According to DFT (r2SCAN), an ordered alloy with In on 1 of 16 Ge sites in Ge (Fd-3m) (neutral Ge15In cell of symmetry F-43m, in tension along [111], other stresses relaxed) has a smallest germanium–germanium separation at maximum stress between atoms that were neighbours at zero strain of 2.47 Å, a d_max(Ge–Ge) at peak stress over the neighbour pairs of the undeformed lattice of 2.97 Å, a shortest interatomic distance d(Ge–In) at the highest stress for pairs that were neighbours before straining of 2.71 Å and a longest Ge-In distance at maximum stress among pairs that are neighbours in the undeformed lattice of 2.77 Å.